Simulation summary

Within DFT (PBEsol), the band of the symmetric Mo-Cl stretch of Cl bonded to Mo (mixed with the Mo-S stretch of SH bonded to Mo; one mode per cell) at the reacting site after the step O-MoCl4* + H2S → O-MoCl3(SH)* + HCl (earlier: MoCl5 binds at O-H and loses Cl as HCl) on α-cristobalite SiO2(101) with 4.9 single silanols per nm² (1.6 nm² cell) (remark: not checked against measurements; the product may have lower forms) is found to have an IR intensity per cell with the field normal to the surface of 23 km/mol.

The complex formed by a Nb-on-Sn substitution and a Zn-on-Sn substitution in rutile SnO2 (P42/mnm, tetragonal) (charge 0, spin 1/2, about Cs symmetry, nucleus: Sn with 6 O at 2.01 to 2.14 Å, 2.14 Å from the atom with the most spin) was studied in r²SCAN on HSE06 geometries, where its atomic spin population (Voronoi partitioning) equals -0.007 electrons.

F_i migration in hexagonal Zr (P63/mmc, hexagonal) (along the fastest diffusion direction, nearly isotropic) was studied in PBEsol + harmonic transition-state theory on rescaled r²SCAN geometries and vibrations (remark: not checked against measurements), where its log10 of the diffusion coefficient in m²/s at 100 °C equals -22.7, its log10 of the diffusion coefficient in m²/s at 400 °C equals -15.4, its log10 of the diffusion coefficient in m²/s at 800 °C equals -12.0, its effective activation energy of diffusivity, −kB d(ln D)/d(1/T), at 400 °C equals 1.21 eV and its log₁₀ of the diffusivity prefactor in m²/s at 400 °C equals -6.3.

the elementary step HCN* → CH* + N* at the Al/Ru-terminated (110) surface of RuAl was studied in rev-vdW-DF2, where its C-N bond length in the transition state (breaking bond) equals 1.89 angstrom, its magnitude of the TS imaginary frequency with the slab atoms held fixed equals 452 cm⁻¹, its Q_ads^TS (Bader, net) equals -1.87 e and its ZPE difference between transition state and initial state equals -0.07 eV.

Within PBE0-D3(BJ) on r²SCAN+rVV10 geometries, the reaction Zn-O + H2S → Zn-SH + H-O of one molecule with one Zn-O bond in amorphous InGaZnO4 (at one 2 Å bond picked for a low transition state, with the attacked Zn bonded to 4 O, and the leaving O to 1 Ga, 2 Zn and 1 In at angles of 111°, 120° and 122° to the bond) (remark: a learned potential made the glass) is found to have a calculated zone-center band gap of the bare supercell before adding the molecule of 3.24 eV and a calculated zone-centre energy gap of the cell before the neighbouring molecule reacts of 3.20 eV.

Within RPBE on rescaled r²SCAN geometries, decohesion at a (100) layer of tantalum atoms substituting for copper in cubic Cu (Fm-3m, cubic) (1 Ta per 4 primitive in-plane unit cells (planar density 3.92 × 10¹⁴ cm⁻²), electrically neutral cell, fracture plane between layers initially 1.79 Å apart) (remark: the same calculation in r2SCAN missed its lab check) is found to have a change in relaxed work of separation per Ta atom (bulk-to-surface segregation energy, negative if embrittling) of 0.76 eV and a relaxed (W_sep − W_sep,pure)/W_sep,pure of 18.1 %.

Within HISS, a Cu-on-Ga substitution in zinc-blende GaSb (μ_tot(q = -1) = 1 μB, μ_tot(q = -2) = 0 μB) (remark: depends on the cell's size; such values missed their lab check) is found to have a spectral width of the emission at T = 0 K (e⁻ capture, initial q = -1) of 0.07 eV and a PL band width W(0 K) for hole capture by the -2 state of 0.05 eV.

a Si dangling bond with threefold C back-bonding near the nitrided SiO2/4H-SiC interfaces on the polar c-plane faces (0.7 Å into the 4H-SiC from interface 1, the Si face, (0001), of 4H-SiC against nitrided SiO2, total charge 0, reaction: Si-H + HF → Si-F + H2) was studied in RPBE (remark: one path at one site in one model; not checked against measurements), where its IS energy vs. isolated neutral passivated site + HF(g) equals 0.51 eV, its energy at the top of the reaction barrier, taking the isolated uncharged passivated site plus HF in vacuum as zero equals 2.14 eV and its reaction energy from isolated reactants to isolated products equals -1.05 eV.

Within r²SCAN+rVV10, a shorted capacitor of tetragonal (P4mm) BaTiO3 (001) between O-ended RuO2(110) electrodes (11 cation planes thick, ending in TiO2, rutile RuO2 strained to fit the film, abrupt single-domain model, polarity named as it started, at the interface that the polarization points toward) (remark: not checked against measurements; the film didn't stay uniform, so its phase and any polarization are only the starting ones) is found to have a distance between the film's outermost cation plane and the first electrode plane of 1.63 angstrom, an electrode rumpling (first atomic layer) of 0.06 angstrom, a Q_Bader/A of the electrode's nearer half of -1.01 e/nm², an average net charge on the film's outermost oxygen atoms from Bader analysis of -1.13 e and a z(outermost O) − z(outermost cations) in the film (z pointing outward) of 0.73 angstrom.

The reaction SiH2CH3* + H* → SiH2* + CH4(g) (elimination from an adsorbed fragment; the group's CH3 leaves with the other site's H) at two neighbouring rebonded atoms at a step's foot (Si-SiH2CH3 and Si-H) on stepped Si(001)-(2×1) with rebonded SB steps, H-terminated except at the reaction site (lateral cell area of 4.73 nm²) was studied in transition-state theory on HSE06-D3(BJ)//r²SCAN+rVV10 (remark: not checked against measurements), where its lg(k/s⁻¹), path start → TS, at 400 °C equals -8.4, its lg(k/s⁻¹), path start → TS, at 600 °C equals -3.5, its lg(k/s⁻¹), path start → TS, at 800 °C equals -0.4 and its lg(k/s⁻¹), path start → TS, at 1000 °C equals 1.7.

an extra Sb atom in amorphous AlN (charge +3, Fermi level at mid-gap, mean over cells' lowest sites) was studied in PBEsol on r²SCAN geometries (remark: not checked against measurements; a learned potential made the glass), where its incorporation energy with respect to bulk Sb equals 4.09 eV and its incorporation energy relative to an isolated Sb atom equals 0.99 eV.

Vacancy-mediated Cr diffusion in orthorhombic RhSi (Pnma, orthorhombic) (Rh-site species + V_Rh pair, cell setting with b < a < c) was studied in RPBE on r²SCAN geometries (remark: not checked against measurements), where its solute–vacancy binding enthalpy at 0 K (positive when the pair is bound) equals 0.14 eV.

Within RPBE, a near-interfacial O vacancy in the Al2O3/InAs(001) heterostructure (In-terminated substrate) (0.4 Å into the amorphous Al2O3 from interface 1, the upper cation-terminated (001) face of InAs against Al2O3, total charge 0, reaction: the O vacancy + H2 → 2 H on its cations) (remark: one path at one site in one model; the H2 is bound to the site; an end point may not be fully relaxed; may include a change elsewhere in the stack; not checked against measurements) is found to have an energy of the transition state with respect to the neutral site plus free H2 of 1.01 eV and a relative energy of the final state (zero: separated neutral site and H2 gas molecule) of 0.25 eV.

A surface Zr atom (bonded to 6 O; 1.9 Å below the adsorbate-free surface's top heavy atom) beside the adsorbed product of the step O-H* + (O)2Zr(NMe2)2* → (O)3Zr(NMe2)* + HNMe2 (earlier: Zr(NMe2)4 binds at O-H and loses NMe2 as HNMe2, then the grafted group loses NMe2 as HNMe2 to another O-H) on hydroxyl-covered monoclinic ZrO2(-111) with a bridging OH density of 4.5 × 10¹⁴ cm⁻² (adsorbate coverage of 0.75 per nm²) was studied in r²SCAN on r²SCAN+rVV10 geometries (remark: the product may have lower forms), where its ground-state q_Bader(Zr) equals 2.61 e and its Bader charge on Zr in the core-hole state, including the charge of the hole equals 2.65 e.

a Si vacancy defect near the (001) Si/Al2O3 interface (4.6 Å into the Si from interface 2, the lower (001) face of Si against Al2O3, at a site bonded to 4 Si, Fermi level at the VBM of Si, against Si) was studied in HISS (remark: one site in one model; not checked against measurements), where its E^f (q = +2) equals 4.13 eV, its E^f (q = +1) equals 3.95 eV and its E^f (q = 0) equals 4.25 eV.

Within DFT (r2SCAN), an O atom (bonded to 1 In and 2 Ga; 2.32 Å from the defect) at interstitial H (charge -1; as a hydroxyl; nearest metals Ga at 2.5 Å, Ga at 2.6 Å, In at 2.9 Å, In at 3.1 Å and Ga at 3.3 Å) in In-Ga-O in the amorphous phase (In:Ga at. ratio 1:2) (remark: not checked against measurements; a learned potential made the glass; it may ionize in a larger cell; metals trap two of the electrons, and in HSE06 such forms are almost never as stable as charge +1; without the cell's charged background, about 0.2 eV higher per unit of positive charge; with the core hole its sign may differ) is found to have an O 1s binding energy shift in the initial-state approximation, relative to the O mean in the pristine film of -0.07 eV and an O 1s binding energy shift without final-state effects, relative to the same atom in the absence of the defect of 0.17 eV.